Calculated properties

[PET-OMat-S+D3(BJ) (machine-learned potential)] 3R-MoSe2 (R3m): E_f = -0.68 eV atom⁻¹ [observed: MoSe2 (P63/mmc): formation enthalpy -234.4 kJ/mol (298 K, fluorine combustion calorimetry)]